When BaCa4Te5 [I4/mmm] is calculated with r2SCAN+rVV10, the relative mass loss Δm/m0 for the first Te removal step is 54.6 %.
When SrMoSiO6 [Pc] is calculated with r2SCAN, the theoretical VBM–CBM gap is 3.36 eV.